DFT results

Within the study of a defect in DD-RSH-CAM (with r²SCAN's lattice and size correction), Ga at an interstitial site in antifluorite Mg2C is found to have a DD-RSH-CAM energy separation between the deepest defect level and the nearer of the VBM and CBM of 0.67 eV. rhombohedral Ba2BN2Br in No. 166 was studied in r²SCAN+rVV10, where its incompressibility equals 44 GPa. Within r²SCAN+rVV10, orthorhombic Sc4SeS3 in No. 65 is found to have a net spin moment of 0.00 μB per atom. Within DFT (r2SCAN), LuZrRu2 in Fm-3m is found to have a shear modulus of elasticity of 78 GPa and a modulus of elasticity of 203 GPa. Within DFT (r2SCAN), rhombohedral Pt3Au in No. 166 is found to have a density of 20.56 g cm⁻³, an E_compound − E_competing phases of 30 meV/atom, an atomization energy per atom of 5.09 eV/atom and a DOS at EF of 1.26 per eV per atom. Within DFT (r2SCAN), orthorhombic SrZn4 in No. 63 is found to have an E_f of -0.24 eV/atom. cubic LuCo3 in No. 221 was studied in DFT (r2SCAN), where its incompressibility equals 123 GPa. Within r²SCAN+rVV10, the (001) surface plane of orthorhombic AgBiS2 in No. 62 is found to have an E_vac − E_VBM of 5.91 eV. Within a learned potential, on slabs that it relaxed and DFT didn't, beta′-LiZr2(PO4)3 is found to have a weighted surface energy ⟨γ⟩ from the Wulff construction (slabs optimised with an ML potential, not with DFT) of 1.19 J/m^2, a percentage area of the dominant form in the equilibrium habit, from slabs optimised with a machine-learned interatomic potential and not DFT of 30 %, a flatness of the Wulff construction from slabs optimized with a machine-learned interatomic potential and not with DFT of 1.47, an equilibrium morphology elongation (slabs optimised with an ML potential, not with DFT) of 1.07 and a sphericity of the equilibrium crystal shape from slabs relaxed with a machine-learning potential rather than DFT of 0.90. orthorhombic Zr2Ti3Sn5O15 in No. 25 was studied in hybrid DFT (HSE06), where its computed minimum direct energy gap equals 2.48 eV and its computed Eg (with SOC) equals 2.25 eV. orthorhombic Sr2CuF6 in No. 64 was studied in hybrid DFT (HSE06), where its computed minimum direct energy gap equals 4.52 eV and its computed Eg (with SOC) equals 4.51 eV. Within DFT (r2SCAN), Ba4Ti4O11 in P4/mmm is found to have a density of 5.91 g cm⁻³, an E_compound − E_competing phases of 26 meV/atom, an atomization energy per atom of 6.34 eV/atom and a DOS at EF of 0.28 per eV per atom. Within DFT (r2SCAN), the (103) surface plane of tetragonal Nb3Ru4Zn in No. 123 is found to have a γ_surf of 2.61 J/m^2. Within DFT (r2SCAN), Zr5Hg3 in P4/mmm is found to have an average volume per atom of 21.9 Å^3/atom. The (10-1) surface plane of monoclinic ThTi2O6 in No. 12 was studied in r²SCAN+rVV10, where its γ_surf equals 1.09 J/m^2. orthorhombic AgAlO2 was studied in DFT (r2SCAN), where its incompressibility equals 122 GPa.